Calculated properties

At the DFT-PBE level, VReIr6 (P-6m2) (+0.75% biaxial strain in the (10-10) plane) shows a density of states within about 0.2 eV of the Fermi level of 0.690 states/eV per atom, an energy relative to the unstrained cell of 3.435 meV/atom and a mean in-plane stress, positive in tension of 5.128 GPa. At the PW91+SOC level, NaCl-type LaS shows a density of states within about 0.2 eV of the Fermi level of 0.592 states/eV per atom and a mean Fermi velocity of 6.732 10⁵ m/s. According to DFT (LDA), delta-TiH2 (Fm-3m, cubic) (-1.2% axial strain in the [111] direction) has a density of states within about 0.2 eV of the Fermi level of 0.562 states/eV per atom, a mean Fermi velocity of 1.947 10⁵ m/s, an energy relative to the unstrained cell of -0.325 meV/atom and a uniaxial stress, positive in tension of 0.671 GPa. According to DFT (LDA), θ-CuGa2 (P4/mmm, tetragonal) has a density of states within about 0.2 eV of the Fermi level of 0.240 states/eV per atom and a mean Fermi velocity of 11.51 10⁵ m/s. At the revTPSS level, ZrSnTe4 (P3m1, trigonal) shows a density of states within about 0.2 eV of the Fermi level of 0.399 states/eV per atom. At the DFT-PBEsol level, SrMnP2 (P4/nmm, tetragonal) (remark: not the ground state) shows a density of states within about 0.2 eV of the Fermi level of 0.807 states/eV per atom and a largest spin moment on one atom of 2.038 μB. At the DFT-PBEsol level, beta′-ZnAu shows a density of states within about 0.2 eV of the Fermi level of 0.237 states/eV per atom and a mean Fermi velocity of 14.54 10⁵ m/s. At the vdW-DF level, MoCrSe6 (Pm, monoclinic) (remark: doubtful) shows a density of states within about 0.2 eV of the Fermi level of 0.276 states/eV per atom. At the DFT (LDA) level, CoNiGeSi (Pmc21) (-1.5% uniaxial strain along [100]) shows a density of states within about 0.2 eV of the Fermi level of 0.349 states/eV per atom, an energy relative to the unstrained cell of 0.562 meV/atom and a uniaxial stress, positive in tension of -0.978 GPa. According to DFT-PBE, BiNbP2I2 (P2/m, monoclinic) has a density of states within about 0.2 eV of the Fermi level of 0.461 states/eV per atom. According to DFT-r2SCAN, CSi3 (P-4m2) (+1.5% shear strain between [100] and [001]) has a density of states within about 0.2 eV of the Fermi level of 0.102 states/eV per atom. At the DFT-PBEsol level, TiS (P63/mmc) (+1.6% uniaxial strain along [0001]) shows a density of states within about 0.2 eV of the Fermi level of 0.506 states/eV per atom, an energy relative to the unstrained cell of 2.419 meV/atom and a uniaxial stress, positive in tension of 4.104 GPa.